Within r2SCAN with a full core hole, an O atom (neighbours Zn at 1.83 Å (which has 4 O), Zn at 1.91 Å (4 O), Zn at 1.92 Å (4 O)) in non-crystalline In–Ga–Zn oxide with [In]:[Ga]:[Zn] = 1:1:2 (sample 1, generated by quenching, no defect introduced, smeared by 1 eV, energy axis anchored to the peak position measured for ZnO) (remark: such values missed their lab check; a learned potential made the glass) is found to have an onset of the O K-edge absorption (where the cross-section reaches 0.25 Mb) of 531.55 eV, a centroid of the O K-edge absorption (over 528 to 548 eV) of 538.61 eV, a peak energy of the O K-edge absorption (1st of 4 peaks) of 533.6 eV, a peak energy of the O K-edge absorption (2nd of 4 peaks) of 536.0 eV, a peak energy of the O K-edge absorption (3rd of 4 peaks) of 537.8 eV and a peak energy of the O K-edge absorption (4th of 4 peaks) of 547.2 eV.

a Si dangling bond (backed by one Ge, one O and one Si) near the interface of HfO2/SiO2 on Si0.75Ge0.25(001) strained to Si (0.6 Å into the Si0.75Ge0.25 from interface 1, the upper (001) face of Si0.75Ge0.25 against SiO2, total charge 0, reaction: Si-H + NH3 → Si-NH2 + H2) was studied in HISS (remark: one path at one site in one model; the molecule starts bonded to another atom; an end point may not be fully relaxed; not checked against measurements), where its energy of the initial state relative to the neutral passivated site alone and NH3 in the gas equals -1.82 eV.